First-principles data

PBEsol on HSE06 geometries run on Si, Y interstitial, charge +2, spin 1/2, about C3v symmetry, nucleus: Si with 4 Si at 2.35 to 2.36 Å, 4.55 Å from the atom with the most spin, mean of 3 alike (remark: the isotropic part lacks core polarization) finished: Si-29 contact hyperfine constant = -24.4 MHz, silicon-29 dipolar hyperfine coupling constant (A∥ − A_iso)/2 = -0.26 MHz
DD-PBE0 on HSE06 geometries run on 4H-SiC (P6_3mc), H interstitial next to the C vacancy, 4H polytype, charge 0, spin 1/2, on the quasi-cubic site of C, about Cs symmetry, nucleus: Si with 1 H at 1.75 Å and 3 C at 1.87 to 1.90 Å, with the most spin (remark: the isotropic part lacks core polarization) finished: Si-29 contact hyperfine constant = -349 MHz, silicon-29 dipolar hyperfine coupling constant (A∥ − A_iso)/2 = -43.7 MHz
r2SCAN on HSE06 geometries run on α-quartz SiO2 (P3_221), N substituting for O next to B substituting for Si, charge -1, spin 1/2, about C1 symmetry, nucleus: Si with 3 O at 1.63 Å and 1 N at 1.69 Å, 1.69 Å from the atom with the most spin (remark: the isotropic part lacks core polarization) finished: Si-29 contact hyperfine constant = 47.3 MHz, silicon-29 dipolar hyperfine coupling constant (A∥ − A_iso)/2 = -2.11 MHz
HSE06 run on β-Si3N4, H interstitial next to Mg substituting for Si, charge 0, spin 1/2, about Cs symmetry, nucleus: Si with 4 N at 1.73 to 1.74 Å, 3.33 Å from the atom with the most spin, mean of 2 alike (remark: the isotropic part lacks core polarization) finished: Si-29 contact hyperfine constant = 3.73 MHz, silicon-29 dipolar hyperfine coupling constant (A∥ − A_iso)/2 = -0.60 MHz